DFT results

[r2SCAN] BN2Sb in P3m1, no. 156, under 4 GPa: DOS near E_F (about ±0.2 eV) = 0.211 states/eV per atom, average electron speed at the Fermi level = 4.903 10⁵ m/s
[PBEsol] Co3NiSi4 in R3, no. 146: DOS near E_F (about ±0.2 eV) = 0.402 states/eV per atom
[PBE+D3(BJ)] ordered AlTe0.5Se0.25S0.25 in P3m1, no. 156, (0001) plane strained biaxially by -3% (remark: without LO-TO splitting): top zone-centre optical mode = 465 1/cm
[LDA (VWN)] SeSn in Cmcm, no. 63 (remark: doubtful): directional harmonic mean hole mass ⟨1/m_h*⟩⁻¹ = 0.125 mₑ [measured: SeSn (orthorhombic, Pnma): hole mass 0.15 m_e (density-of-states)]
[PBE] Ag3Ti in Pm-3m, no. 221: magnetic moment per atom = 0.54 μB/atom
[PBE] β-HV2 in C2/m, no. 12, (001) plane strained biaxially by -3%: DOS near E_F (about ±0.2 eV) = 0.711 states/eV per atom, average electron speed at the Fermi level = 3.598 10⁵ m/s, E(ε) − E(0) = 15.88 meV per atom, average in-plane stress (σ_xx + σ_yy)/2 (tensile > 0) = -8.909 GPa
[r2SCAN] FeRbTe2 in C2/c, no. 15: maximum spin magnetic moment on a single atom = 3.316 μ_B
[PBE] ω-Ti, [11-20] axis strained by +1%, remaining dimensions unchanged: average distance from each atom to its closest neighbor = 2.706 angstrom, shortest Ti nearest-neighbour distance = 2.643 angstrom, longest center-to-vertex distance in the Ti coordination polyhedron = 3.017 angstrom